## GaAs (space group No. 216), Ge on Ga's site at the Ga core of the Lomer edge dislocation, Burgers vector 1/2⟨110⟩, line along ⟨110⟩, glide plane (001), core structure: 5/7 ring, one defect per 16.0 Å of line
HSE06 on r2SCAN geometries results
remark: the same calculation in r2SCAN missed its lab check in Si; includes the potential of a charged line, which depends on the cell; the crystal between the cell's cores is strongly sheared
binding energy to the dislocation (positive if they attract, charge +1): 1.05 eV